First-principles data

stannic sulfide (space group R$\bar{3}$m, #166) by r2SCAN+rVV10 => magnetic moment 0.00 μB per atom
sodium barium oxide (Na$_4$Ba$_2$O) (space group P$\bar{3}$m1, #164) by r2SCAN+rVV10 => magnetic moment 0.00 μB per atom
cadmium germanium diphosphide chalcopyrite by r2SCAN+rVV10 => magnetic moment 0.00 μB per atom
gallium niobium chloride (GaNbCl$_6$) (space group R$\bar{3}$, #148) by r2SCAN+D4 => magnetic moment 0.00 μB per atom
Y-Ru compound YRu (space group Pm$\bar{3}$m, #221) by r2SCAN meta-GGA => magnetic moment 0.00 μB per atom
strontium carbonate (space group R3m, #160) by r2SCAN+rVV10 => magnetic moment 0.00 μB per atom
CaSnP2S6 (space group P21) by r2SCAN+rVV10 => magnetic moment 0.00 μB per atom
ZrSnTe (space group P4/nmm) by vdW-DF3-opt2 => magnetic moment 0.00 μB per atom
scandium iridium phosphide (ScIr$_2$P$_2$) (space group P$\bar{3}$m1, #164) by r2SCAN meta-GGA => magnetic moment 0.00 μB per atom
hafnium bismuth hydride (HfBiH) (space group P4/nmm, #129) by rev-vdW-DF2 => magnetic moment 0.00 μB per atom
sodium yttrium sulfide (NaYS$_4$) (space group P4/nbm, #125) by r2SCAN meta-GGA => magnetic moment 0.00 μB per atom
PrH$_2$F (space group I4/mmm, #139) by r2SCAN meta-GGA (remark: 4f moments left out) => magnetic moment 0.00 μB per atom
SbAsOSe2 (space group P21/c) by r2SCAN+D4 => magnetic moment 0.00 μB per atom
RhHgCd (space group I4/mmm) by r2SCAN meta-GGA => magnetic moment 0.00 μB per atom
Sr$_3$MgGe$_2$O$_8$ (space group C2/c, #15) by r2SCAN meta-GGA => magnetic moment 0.00 μB per atom
sodium zinc indium telluride (NaZnInTe$_3$) (space group Cc, #9) by r2SCAN meta-GGA => magnetic moment 0.00 μB per atom
potassium titanium sulfide (K$_2$TiS$_3$) (space group Cmcm, #63) by HSE06 hybrid DFT => magnetic moment 0.00 μB per atom
BaI4 (space group Cm) by r2SCAN meta-GGA => magnetic moment 0.00 μB per atom
spinel Y$_2$CdS$_4$ by r2SCAN+rVV10 => magnetic moment 0.00 μB per atom
lead rhodium fluoride (Pb$_2$RhF$_7$) (space group P2$_1$/c, #14) by r2SCAN meta-GGA => magnetic moment 0.00 μB per atom
cesium cadmium fluoride (Cs$_2$CdF$_4$) (space group I4/mmm, #139) by r2SCAN meta-GGA => magnetic moment 0.00 μB per atom
lithium silver selenide (Li$_3$AgSe$_2$) (space group Ibam, #72) by HSE06 hybrid DFT => magnetic moment 0.00 μB per atom
lithium strontium copper oxide (LiSrCuO$_3$) (space group Amm2, #38) by r2SCAN+rVV10 => magnetic moment 0.00 μB per atom
Li-Pt-Hg compound LiPt$_2$Hg (space group P4/mmm, #123) by DFT (PBEsol) => magnetic moment 0.00 μB per atom